AlF at Al-terminated ZrAl₃(110) (D0₂₃ phase)
functional: rev-vdW-DF2
shortest bond from adsorbate Al to surface Al: 2.57 Å
Al-F bond length within the adsorbate: 1.68 Å

AlH(CH3)2 adsorbed on Al-terminated RuAl(100) precovered with 2.5 Me-amd per nm², 1.61 nm² cell, Me-amd: N,N'-dimethylacetamidinate
functional: rev-vdW-DF2
shortest bond from adsorbate Al to surface Al: 2.59 Å
shortest bond from adsorbate Al to surface Ru: 2.61 Å
shortest bond from adsorbate C to surface Al: 2.38 Å
shortest bond from adsorbate H to surface Al: 1.76 Å
longest Al-C bond length within the adsorbate: 2.09 Å
Al-H bond length within the adsorbate: 1.77 Å